First-principles data

an adlayer of NH on Al/Rh-terminated RhAl(110), 1.01 nm² cell; optB88-vdW//rev-vdW-DF2 (remark: not checked against measurements; the surface itself rearranges; may be far too high, as forms that rebuild the surface were set aside); mean formation energy per adsorbate (13.8 per nm², against NH3(g) and H2(g)): 0.33 eV
Ga(tBu)3 adsorbed on bare Cu(111), coverage 0.67 per nm², intact; r²SCAN+rVV10 (remark: this method missed its lab check); adsorption energy (negative if bound): -1.12 eV
beta-Si<sub>3</sub>N<sub>4</sub> (P6<sub>3</sub>/m), complex of a C-on-N substitution and a P-on-Si substitution, in its lowest form at each charge; DD-r²SCAN (remark: the pair may not be bound; not checked against measurements); lowest principal value of the elastic dipole (positive if it expands the crystal) (charge -2, Fermi level at the valence band top): 4.3 eV; middle principal value of the elastic dipole (positive if it expands the crystal) (charge -2, Fermi level at the valence band top): 5.1 eV; highest principal value of the elastic dipole (positive if it expands the crystal) (charge -2, Fermi level at the valence band top): 18.6 eV
Cu2O (Pn-3m), interstitial Ti; r²SCAN with HSE06 band edges (remark: a lower state may be missing; a charge may not be stable; a further charge may be stable); highest stable charge: 3 e
zinc-blende InP (F-43m), Gd on In's site, neutral, 1e20 defects/cm³; HSE06 (partly with r²SCAN force constants) + T-matrix and Boltzmann transport (remark: the same calculation in r2SCAN missed its lab check); mean phonon-defect scattering rate from the force-constant change alone (0.5 THz): 0.11 ns⁻¹; mean phonon-defect scattering rate from the force-constant change alone (1 THz): 2.7 ns⁻¹; mean phonon-defect scattering rate from the force-constant change alone (1.5 THz): 41 ns⁻¹; mean phonon-defect scattering rate from the force-constant change alone (2 THz): 51 ns⁻¹; mean phonon-defect scattering rate from the force-constant change alone (3 THz): 16 ns⁻¹
5-layer stack of WS2 in AbA BcB CaC AcA CbC stacking, sites lettered from the bottom, anions in capitals; DFT-LDA (remark: not checked against measurements); lattice constant (fixed at the lone layer's): 3.131 Å; electrostatic potential step (vacuum above minus below): -238.3 mV; out-of-plane 2D polarization (positive upward): -2.110 pC/m
Al(C<sub>2</sub>H<sub>5</sub>)F<sub>2</sub>(a) → AlF<sub>2</sub>(a) + C<sub>2</sub>H<sub>5</sub>(a), NiAl(110), Al/Ni termination; RPBE//rev-vdW-DF2 (remark: this method puts whole depositions too far uphill); reaction energy (each species adsorbed separately): 0.65 eV
Ir(111) with a quarter monolayer of O adsorbed at fcc hollows in a (2×2) pattern, O atom (bonded to Mo, and to Ir of the surface) of intact adsorbed MoO2Cl2, coverage 0.98 per nm²; r²SCAN+rVV10 (remark: a bond of the surface opens); bond length O-Mo: 1.81 Å; bond length O-Ir (to the surface): 2.01 Å; height above the adsorbate-free surface's top heavy atom: 0.8 Å
methylated amorphous SiO<sub>2</sub> with 2.8 × 10¹⁴ Si-CH<sub>3</sub>/cm² and 1.4 × 10¹⁴ OH/cm² (SiOCH model), bis(tert-butylimido)bis(dimethylamido)molybdenum adsorbed, 1.45 nm² cell; transition-state theory on r²SCAN+rVV10 (remark: not checked against measurements; one patch of a glass that a learned potential made; the slab may have a lower form); Arrhenius activation energy of molecular desorption (250 °C): 0.97 eV; log10 of the prefactor of molecular desorption in s⁻¹ (250 °C): 20.2; log10 of the rate constant of molecular desorption in s⁻¹ (150 °C): 8.6; log10 of the rate constant of molecular desorption in s⁻¹ (250 °C): 10.8; log10 of the rate constant of molecular desorption in s⁻¹ (350 °C): 12.3
EtSH adsorbed on a free monolayer of MoS2, with one top S in 16 missing, coverage 0.72 per nm², intact; r²SCAN+rVV10 (remark: not checked against measurements); adsorption energy (negative if bound): -0.52 eV
a-HfO<sub>2</sub> slab with 6.7 surface OH per nm², reaction O-H* + HfCpCl3 → O-Hf(C5H5)Cl2* + HCl (HfCpCl3 = trichloro(cyclopentadienyl)hafnium) at a full inhibitor layer of (dimethylamino)trimethylsilane (bound by SiMe3(NMe2) + H* → SiC3H9* + C2H7N; 2.5 per nm²), 1.19 nm² cell; rev-vdW-DF2//r²SCAN+rVV10 (remark: not checked against measurements; one patch of a glass that a learned potential made); reaction energy (from the separated reactants to the separated products): 0.29 eV
gas-phase dissociative electron attachment e⁻ + SbCl2(NMe2) → SbCl2⁻ + NMe2; ωB97M-V//ωB97X-D3(BJ) (remark: not checked against measurements; a ground state's spin is unsure); thermochemical threshold energy at 0 K: 0.48 eV
bare Ru(0001), reaction [C6H5N]H* + Ti(NMe2)4 → [C6H5N]Ti(NMe2)3* + HNMe2 (Ti(NMe2)4 = tetrakis(dimethylamido)titanium) at a full inhibitor layer of aniline (bound by aniline → C6H6N* + ½ H2; 1.9 per nm²), 1.57 nm² cell, gas at 10 Pa; transition-state theory on rev-vdW-DF2//r²SCAN+rVV10 (remark: not checked against measurements; with estimated vibrations); log10 of the rate constant of the reaction from the adsorbed state in s⁻¹ (250 °C): 4.3
electron-attachment-induced fragmentation of vapor-phase SiFCl<sub>2</sub> into SiCl<sub>2</sub>⁻ and neutral F; PBE0-D3(BJ)//ωB97X-D3(BJ) (remark: not checked against measurements); thermochemical threshold energy at 0 K: 3.33 eV
Si (Fd-3m), cleavage along a (111) plane doped with S at Si sites, 1.95 S per nm² or 1 per 4 primitive cells of the plane, neutral cell, cut between atomic planes 2.36 Å apart; r²SCAN+rVV10 on r²SCAN geometries (remark: not checked against measurements; may depend on the slab's thickness; less certain, as the guest may lift the face's reconstruction); change in the relaxed work of separation per S atom (its segregation energy from the crystal to the new surface, negative if it embrittles): -2.03 eV; relative change in the relaxed work of separation (from the pure crystal's): -19.2 %; relaxed work of separation (both faces together): 2.67 J/m²
SrNiSn<sub>3</sub> intermetallic (I4mm), r2SCAN structure; HSE06 + Boltzmann transport with a constant relaxation time (remark: the same calculation in r2SCAN missed its lab check on Hall coefficients for a constant mean free path; a component's sign depends on the scattering that is assumed); ordinary weak-field Hall coefficient at 295 K (negative if electron-like) (field along a): 4.20 ×10⁻¹⁰ m³/C; ordinary weak-field Hall coefficient at 295 K (negative if electron-like) (field along c): 4.79 ×10⁻¹⁰ m³/C; ordinary weak-field Hall coefficient at 295 K (negative if electron-like) (averaged over directions): 4.40 ×10⁻¹⁰ m³/C